Computed values

We ran r2SCAN+SOC on AgNbSe3 (space group #63) (remark: doubtful: it includes the strain energy of another functional's geometry) and found that its formation energy from the elements is -0.64 eV per atom.

We ran DFT (PBEsol) on the (100) face of trirutile WV2O6 (film thickness 7.0 Å) and found that its magnetic moment per atom is 0.35 Bohr magnetons per atom.